Calculations on the (001) face of Ba₂Pb [Pnma] (10.6 Å thick film) with r²SCAN yield a surface energy of 0.66 J/m2.
With HSE06, we obtain for the (11-20) face of NbW₄Mo [P3m1] (4.5 Å thick film) (remark: doubtful: it includes the strain energy of another functional's geometry) a surface energy of 3.38 J/m2.
With HSE06, we obtain for the (101) face of HfTiCu [P4/mmm] (11.7 Å thick film) (remark: doubtful: it includes the strain energy of another functional's geometry) a surface energy of 2.29 J/m2.
With PBEsol, we obtain for the (11-20) face of NbMoN₂ [P6₃/mmc] (7.2 Å thick film) a surface energy of 2.94 J/m2.
With EAM (force field), we obtain for the (311) face of L12 TaCo₃ (6.5 Å thick film) a surface energy of 2.40 J/m2.
Calculations on the (010) face of Ca₂AlGeAs [P2₁/m] (8.5 Å thick film) with r²SCAN yield a surface energy of 0.89 J/m2.
With HSE06, we obtain for the (100) face of Zr₅Ru [C2/m] (5.1 Å thick film) (remark: doubtful: it includes the strain energy of another functional's geometry) a surface energy of 1.62 J/m2.
Calculations on the (110) face of Ru₄IrNiAl₄ [P4mm] (8.3 Å thick film) with LDA (remark: doubtful: it includes the strain energy of another functional's geometry) yield a surface energy of 2.57 J/m2.
With CHGNet 0.3.0 (machine-learned potential), we obtain for the (100) face of gallium(III) arsenide (GaAs) [P4₂/mnm] (17.3 Å thick film) a surface energy of 0.13 J/m2. As measured, GaAs (zinc-blende, F-43m) has a surface energy of 0.86 J/m² ((110) face).
Calculations on the (11-20) face of La₂YSc [R3m] (5.3 Å thick film) with HSE06 (remark: doubtful: it includes the strain energy of another functional's geometry) yield a surface energy of 0.91 J/m2.
With HSE06, we obtain for the (100) face of KH₂NiPO₅ [Pmn2₁] (8.3 Å thick film) a surface energy of 0.49 J/m2.
With HSE06, we obtain for the (11-20) face of Zr₂TaMoC₄ [R3m] (4.8 Å thick film) (remark: doubtful: it includes the strain energy of another functional's geometry) a surface energy of 3.30 J/m2.
With r2SCAN+SOC, we obtain for the (110) face of Y₂PdGe [P2₁/m] (10.0 Å thick film) (remark: doubtful: it includes the strain energy of another functional's geometry) a surface energy of 1.61 J/m2.
With GAM, we obtain for the (110) surface of CaMgF4 [C2/c] (9.6 Å film) (remark: doubtful: it includes the strain energy of another functional's geometry) a surface energy of 0.63 J/m2.
Calculations on the (110) face of IrCoCuAl [F-43m] (8.2 Å thick film) with SevenNet-0 (machine-learned potential) yield a surface energy of 1.97 J/m2.
With LDA, we obtain for the (010) face of ordered K₀.₅Na₀.₅C [Pnma] (5.4 Å thick film) (remark: doubtful: it includes the strain energy of another functional's geometry) a surface energy of 0.43 J/m2.